Simulation summary

Calculations on NaAsTe2 (R-3m) with r2SCAN yield an electronic permittivity of 16.73, a lowest optical vibration at Γ of 61 cm⁻¹ and a highest vibration at Γ, with the longitudinal shift of 193 cm⁻¹.
Calculations on LiRaCl3 (Pm-3m) with r2SCAN yield a volume of 23.9 Å³ per atom.
With PBEsol, we obtain for the La-Hg-Zn compound LaHg2Zn2 (I4/mmm) a density of 10.36 g/cm³ and a states at Fermi level of 0.69 per eV per atom.
Calculations on the palladium indium bismuth selenide Pd3InBiSe2 (R-3m) with PBE yield a formation energy of -0.38 eV per atom.
With r2SCAN, we obtain for Li2UO4 (C2/m) a density of 6.26 g/cm³, an energy above competing phases of 31 meV/atom and a cohesive energy of 5.74 eV/atom.
Calculations on the cesium thallium indium fluoride Cs2TlInF6 (Fm-3m) with HSE06 yield a theoretical least direct gap of 6.01 eV, a density of 5.32 g/cm³ and an energy above competing phases of -10 meV/atom.
Calculations on the scandium hafnium mercury carbide Sc2HfHg3C2 (P-3m1) with r2SCAN+rVV10, for the best-conducting or the mean polarisation (remark: above a zero of ε1 at 1.45 eV that is too damped to count) yield an energy of the lowest plasmon for the best-conducting or the mean polarisation of 12.89 eV.
Calculations on the palladium antimonide Pd2Sb (P6_3/mmc) with r2SCAN yield a formation energy of -0.35 eV per atom.
Calculations on NaMg4AlP4 (P-3m1) (gap: HSE06, wavelength: 589, thickness: 500) with r2SCAN yield a theoretical Kane energy of the transition across the least direct gap of 0.04 eV.
Calculations on the potassium hafnium nitride KHf3N4 (R-3m) with r2SCAN yield a density of 9.87 g/cm³, an energy above competing phases of 19 meV/atom, a cohesive energy of 6.55 eV/atom and a states at Fermi level of 0.15 per eV per atom.
With RPBE, we obtain for Cu3Ge (Cmmm) (compare: elements) a volume in RPBE of 14.11 Å³ per atom and a formation energy in RPBE of 0.085 eV per atom.
With PBEsol, quasi-harmonic to first order, we obtain for HoTl (Pm-3m) a mean linear thermal expansion from 300 to 1000 K by PBEsol of 17.0 10⁻⁶/K, a mean linear thermal expansion at 300 K by PBEsol of 16.6 10⁻⁶/K and a mean Grüneisen parameter at 300 K by PBEsol of 1.93.